PBEsol on HSE06 geometries gives the boron–vacancy complex (BSi–VSi) in silicon (Si) (charge -1, spin 1, about C3v symmetry, nucleus: Si with 3 Si at 2.36 to 2.37 Å, with the most spin, mean of 3 alike) a spin density integrated over the atom's Voronoi cell of 0.317 electrons.